DFT results

Task: estimate the HSE06 ΔSCF on r²SCAN geometries result for an In atom (neighbours O at 2.06, 2.14, 2.21 and 2.63 Å; H at 1.69 Å; nearest metal In at 3.17 Å; 1.69 Å from the defect) at an O vacancy holding two H (charge 0; as two H on metals; the missing O was bonded to 1 In, 1 Ga and 1 Zn; nearest metals Zn at 2.6 Å, In at 2.6 Å, Ga at 2.7 Å, Zn at 2.9 Å and Zn at 3.2 Å) in low-density non-crystalline InGaZnO4 (mass density 5.53 g/cm³) (remark: not checked against measurements; a learned potential made the glass).
Answer: In 3d XPS binding energy shift vs. the mean over In atoms in the defect-free film 0.03 eV